DFT (LDA) gives wurtzite AlN with 16.7% Mg and 16.7% Zr on the cation sublattice ((0001) film, -3% epitaxial strain, one Al<sub>32</sub>Mg<sub>8</sub>Zr<sub>8</sub>N<sub>48</sub> SQS supercell, single-domain state) (remark: the same calculation in r2SCAN+rVV10 missed its lab check) a piezoelectric constant d33,f of a clamped film (along its normal) of 5.87 pm/V. DFT-PBEsol predicts that wurtzite AlN with 25% Mg and 12.5% Ta on the cation sublattice ((0001) film, -2% epitaxial strain, one Al<sub>30</sub>Mg<sub>12</sub>Ta<sub>6</sub>N<sub>48</sub> SQS supercell, single-domain state) (remark: the same calculation in r2SCAN+rVV10 missed its lab check) has a piezoelectric constant d33,f of a clamped film (along its normal) of 5.92 pm/V. r2SCAN+rVV10 predicts that Pca2₁ ZrO<sub>2</sub> ((111) film, +2% biaxial strain, single domain, axis 1 = long axis, axis 3 ∥ P (fluorite reference)) (remark: not checked against measurements) has a piezoelectric constant d33,f of a clamped film (along its normal) of -1.13 pm/V. DFT-PBEsol predicts that wurtzite Al0.75Sc0.25N with Si on 6.25% of the cation sites and compensating vacancies on 2.08% of the cation sites ((0001) film at -1% biaxial strain, one quasi-random Al32Sc12Si3N48 cell, single domain) (remark: the same calculation in r2SCAN+rVV10 missed its lab check) has a piezoelectric constant d33,f of a clamped film (along its normal) of 8.50 pm/V.